DFT results

harmonic transition-state theory on rev-vdW-DF2 gives bond scission in SiH2Cl2* yielding SiHCl2* + H* on Si-terminated TaSi2(10-12) after adsorption of an additional 11.8 Si atoms nm⁻² (periodic surface cell of 1.53 square nanometres) (remark: this method missed its lab check on clean surfaces' barriers) a log₁₀ of the forward rate constant k_f (s⁻¹) at 200 °C of 5.2, a log₁₀ of the forward rate constant k_f (s⁻¹) at 300 °C of 6.4, a log₁₀ of the forward rate constant k_f (s⁻¹) at 400 °C of 7.3, a log₁₀(k_−1/s⁻¹), reverse step, per site with θ = 1 for each reacting adsorbate, T = 300 °C of -2.2 and a log₁₀ of the surface reaction probability per collision from the gas phase at 300 °C of -5.5.
PBEsol on HSE06 geometries gives C on O's site next to In on Hf's site in monoclinic HfO2 in P21/c (charge 0, spin 1/2, on the O site with 3 Hf at a mean 2.08 Å, about C1 symmetry, nucleus: O with 3 Hf at 2.13 to 2.18 Å and 1 In at 2.42 Å, 2.87 Å from the atom with the most spin) (remark: the sign means little, as η is near 1) a quadrupolar coupling constant χ of oxygen-17 of -0.46 MHz.
DFT (r2SCAN) gives an O atom (bonded to 1 In and 3 Ga; 3.43 Å from the defect) at an O vacancy (charge +2; the missing O was bonded to 1 In and 2 Ga; nearest metals Ga at 2.0 Å, Ga at 2.3 Å, In at 2.5 Å, Ga at 2.9 Å and Ga at 3.1 Å) in amorphous indium gallium oxide with an atomic In:Ga ratio of 1:2 (remark: such values missed their lab check; a learned potential made the glass) a C_Q(¹⁷O) of -2.85 MHz and a quadrupole asymmetry parameter η of 0.51.
PBEsol on HSE06 geometries gives the Mg_Ga–Mg_Ga center in beta-gallia in C2/m (charge 0, spin 1, on the Ga site with 4 O at a mean 1.84 Å and the Ga site with 6 O at a mean 2.00 Å, about C1 symmetry, nucleus: Ga with 4 O at 1.82 to 1.88 Å, 1.88 Å from the atom with the most spin) a C_Q(⁶⁹Ga) of 21.3 MHz and a spin density integrated over the atom's Voronoi cell of -0.004 electrons.
HSE06-D3(BJ)//r2SCAN+rVV10 predicts that the ligand transfer F* + Al(C2H5)3 → C2H5* + AlF(C2H5)2, which hands C2H5 to a top In atom (originally bonded to 6 F) on InF3(01-12) surface (in-plane supercell area: 1.17 nm2) (remark: not checked against measurements) has a reactant adsorption energy before reaction (negative means binding) of -2.29 eV, a ΔE_rxn (separated reactants → separated products) of -0.66 eV, a reaction energy before product desorption, relative to the separated reactants of -2.26 eV, a desorption energy of the gaseous reaction product of 1.60 eV and an energy of the separated products relative to the separated reactants, in the most stable surface configuration found of -0.74 eV.
DFT (r2SCAN) gives the recoil ejection of H from the surface of H-passivated Si0.5Ge0.5(100)-2×1 (one H on every dimer atom) after an uptake of 3.3 HCl/nm² (1.22 nm² slab at 0 K, H launched along the outward normal from 2.10 Å below the top atom, 1 bond to substrate Ge) (remark: Bader's method divides the host's own bonds unreliably) a mean partial charge from Bader analysis on the germanium attached to it before momentum transfer of 0.10 e.
RPBE at r2SCAN's lattice predicts that the Al_La–Hf_La center in hexagonal lanthanum(III) oxide (charge +1, C1 but nearly Cs symmetry, local vibrational mode: the 2nd highest of 5, mainly a stretch of O-Al) (remark: its lab check passed, but had no case like this) has a harmonic frequency of 671 1/cm.
DFT (r2SCAN) gives a C_i center in rhenium in P6_3/mmc (lowest-energy site, C coordinated by 6 Re, relative to C in diamond) (remark: this method missed its lab check on heats of solution) a dissolution energy neglecting zero-point vibrations of 0.14 eV.
RPBE//rev-vdW-DF2 gives the reaction Si3H8* → SiH3SiHSiH3* + H* on Ni-terminated δ-Ni2Si(100) (axes b < a < c) precovered with 2.9 PF3 per nm² (periodic surface cell of 1.05 square nanometres) (remark: the layer rearranges into a higher form than its reference, and a lower one may exist; an adsorbate has partly split) a reverse activation barrier from the separately adsorbed products of 0.41 eV.
HSE06-D3(BJ)//r2SCAN+rVV10 predicts that the reaction Pb(OCH3)* + F* + Si(CH3)3(OCH3)(g) → Pb(OCH3)2* + SiF(CH3)3(g) at a top Pb atom (originally bonded to 7 F) on β-PbF2(111) (1.35 nm² cell) (remark: not checked against measurements; may include a rearrangement of the surface) has a reaction energy of the ligand's uptake of 0.06 eV.
DFT (r2SCAN) predicts that N on O's site in a stack of monoclinic HfO2(010) between TiN(001) electrodes with 3.7 more O per nm² (4.3 Å from the electrode's outer plane at interface 1, in the monoclinic HfO2, at a site bonded to 3 Hf, 9.4×10¹³ per cm²) (remark: one site in one model; not checked against measurements) has a formation energy at the metal gate Fermi level, chemical potentials from N2 and O2 molecules of 3.66 eV.
LAK on r2SCAN geometries predicts that an O atom (bonded to 2 Ga and 1 Zn; 3.29 Å from the defect) at an O vacancy holding one H (charge +1; as H on metal; the missing O was bonded to 2 In, 1 Ga and 1 Zn; nearest metals Ga at 1.8 Å, Zn at 2.1 Å, In at 2.2 Å, In at 2.5 Å and In at 3.4 Å) in amorphous In-Ga-Zn oxide (In:Ga:Zn = 3:2:1) (remark: such values missed their lab check; a learned potential made the glass) has a C_Q(¹⁷O) of 5.22 MHz.